Calculated properties

Formula	Case	Functional	Remark	Lowest formation energy plus long-range migration barrier (charge +1) [eV]
interstitial H in amorphous InGaZnO4 (cooled at 270 K/ps)	168-atom sample no. 4, Fermi level at the conduction band minimum, against ½H2	HISS	a learned potential made the glass; the activation energy is too high, to judge by measurements	0.54